{"compound": "hydroxylated α-cristobalite SiO2(101) (single silanols, 4.9 OH/nm²)", "system": "Hf atom (in C12H34HfN4; bonded to 4 N, and to O of the surface) of reacted Hf(NEtMe)4 (turned into C12H34HfN4 (with H2 from the slab, on O)), coverage 0.61 per nm²", "method": "r2SCAN+rVV10", "remark": "other products may be lower", "shortest Hf-N bond distance [Å]": 2.01, "maximum Hf–N bond length [Å]": 2.41, "adsorbate–surface Hf–O bond length [Å]": 1.99, "Δz above the uppermost heavy atom of the adsorbate-free surface [Å]": 2.0}
{"compound": "HfO2(-111) (monoclinic, hydroxylated, 2.3 terminal OH nm⁻² + 2.3 bridging OH nm⁻²)", "system": "Hf atom (in C8H21HfN2O; bonded to 2 N and O, and to 2 O of the surface) of the adsorbed product of the step O-Hf(NEt2)3* + H2O → O-Hf(NEt2)2(OH)* + HNEt2 (earlier: Hf(NEt2)4 binds at O-H and loses NEt2 as HNEt2), coverage 0.76 per nm²", "method": "r2SCAN+rVV10", "remark": "the product may have lower forms", "shortest Hf-N bond distance [Å]": 2.05, "maximum Hf–N bond length [Å]": 2.19, "bonded Hf–O distance [Å]": 2.06, "shortest Hf(adsorbate)–O(surface) bond length [Å]": 1.92, "length of the longest bond from hafnium to surface oxygen [Å]": 2.20, "Δz above the uppermost heavy atom of the adsorbate-free surface [Å]": 0.8}